Simulation summary

[PBEsol] TaTiNbAu (space group No. 99): cell volume per atom = 17.0 Å³/atom
[r2SCAN] YCuSi (space group No. 189) (remark: doubtful): electrical resistivity at 300 K = 56.1 micro-ohm cm
[BLYP+D3(BJ)] Cs2Na2HgP2 (space group No. 166): elastic stiffness coefficient c33 = 23.37 GPa, elastic stiffness coefficient c44 = 2.17 GPa, polycrystalline Poisson's ratio ν (Hill average) = 0.396, longitudinal sound speed in the polycrystalline material = 2.318 km/s, S-wave velocity of the polycrystalline material = 0.963 km/s, Debye temperature (elastic) = 99.75 K
[r2SCAN+SOC] Ba2SrCa (space group No. 99): calculated bandgap = 0.00 eV